Simulation summary

compound & symmetry & case & functional & remark & result & measured \\
\hline
InGaZnO4 & R3m & Fe substituting for Zn, 1 in 4 & r2SCAN+rVV10 & doubtful: the moment doesn't fit the electron count, so bands are partly filled on this k-mesh & net spin moment of the cell 4.469 μB; largest spin moment on one atom 3.686 μB & - \\
Gd2Bi2S3O3 & Cm & - & PBEsol & - & density 6.657 g/cm³; mean distance to the nearest neighbour 2.324 Å; lattice constant a 8.266 Å; lattice constant b 9.387 Å; lattice constant c 5.646 Å; β of the conventional cell 93.31 ° & - \\
Au6AgIn2 & P42/mnm & - & GAM & - & density of states within about 0.4 eV of the Fermi level 0.255 states/eV per atom & - \\
trigonal NiSiP$_2$ & No. 156 & - & vdW-DF3-opt1 & - & density of states within about 0.4 eV of the Fermi level 0.371 states/eV per atom & - \\
hexagonal Mg$_3$YZn$_3$ & No. 176 & - & SOGGA & - & density of states within about 0.4 eV of the Fermi level 0.386 states/eV per atom & - \\
AsSe$_2$ & - & neutral As vacancy in a sheet, 30-atom host supercell & HISS & doubtful: the k-mesh, or the interpolation on it, may be too coarse & electron affinity 5.48 eV & - \\
monoclinic In$_2$GaAs$_3$ & No. 4 & neutral native As interstitial, 24-atom host supercell & r2SCAN & - & largest shift of a host atom 1.357 Å & - \\
monoclinic RbGeF$_2$Cl & No. 11 & Te at the Cl position, on 1 of 6 sublattice sites & r2SCAN & - & calculated widest gap near the Fermi level 2.324 eV; calculated gap between filled and empty levels 0.000 eV & - \\
tetragonal La$_2$Pd$_4$InGe$_3$ & No. 115 & neutral Ge vacancy (4-fold site), 30-atom cell, chemical potentials of the pure elements & r2SCAN & - & formation energy 1.80 eV & - \\
tetragonal Y$_2$Sb & No. 139 & - & SevenNet-0 (machine-learned potential) & - & elastic constant C44 18.30 GPa; Poisson's ratio (Hill average) 0.345; longitudinal speed of sound in a polycrystal 3.886 km/s; transverse speed of sound in a polycrystal 1.889 km/s; elastic Debye temperature 207.0 K & - \\
orthorhombic CdHg$_2$Te$_3$(110) surface & No. 22 & 7.5 Å slab & PBEsol & - & work function 4.69 eV & - \\
monoclinic Ca$_3$Pd$_2$Au$_7$ & No. 12 & Zr at the Ca position (20-fold site), on 1 of 9 sublattice sites & HSE06 & - & substitution energy 1.98 eV & - \\
monoclinic BaAuSbTe$_3$ & No. 11 & - & vdW-DF2 & - & calculated smallest direct gap 0.326 eV & - \\
cubic manganese metal (Mn) & No. 223 & (110)-oriented surface, 8.5 Å slab & SOGGA & doubtful & work function 4.20 eV & Mn (I-43m): work function = 3.76 eV (photoelectric) \\
tetragonal Zr$_2$Pd$_9$Ga & No. 123 & Hf at the Zr position, on 1 of 4 sublattice sites & vdW-DF2 & - & substitution energy -0.11 eV & - \\
K4Pt2Te3Se & Cm & - & HSE06 & - & volume 31.7 Å³/atom & - \\
orthorhombic AuAl & No. 62 & - & AM05 & - & density of states within about 0.4 eV of the Fermi level 0.236 states/eV per atom & - \\
tetragonal CrRu$_5$Al$_4$ & No. 123 & - & SevenNet-l3i5 (machine-learned potential) & without LO-TO splitting & highest zone-center phonon 390 cm-1 & - \\
scheelite-type ScVO4 & I41/a & (001) surface, 10.5 Å film & r2SCAN+D3(BJ) & - & ionization potential 8.12 eV & - \\
L12 PdCu$_3$(311) surface & No. 221 & 6.6 Å slab & r2SCAN & - & calculated band gap 0.00 eV & bulk PdCu3 (Fm-3m): band gap = 0 eV (a metal, no gap) \\
CaCrF5 & C2/c & In substituting for Ca, 1 in 4 & PBEsol & - & substitution energy 6.01 eV & - \\
Rh$_2$Ni$_3$ & - & (001)-oriented film, thickness ≈ 13 Å, indexed as {110} in the underlying cubic cell, Cu substituted for the outermost Ni & r2SCAN & - & density of states within about 0.2 eV of the Fermi level 1.023 states/eV per atom; spin polarisation near the Fermi level -52.69 %; largest spin moment on one atom 0.937 μB & - \\
cubic MgLaZnIn & No. 216 & - & r2SCAN & - & calculated gap between filled and empty levels 0.000 eV & - \\
monoclinic RbSbO$_2$(001) surface & No. 15 & 7.0 Å slab & HSE12s+SOC & - & electron affinity 1.59 eV & - \\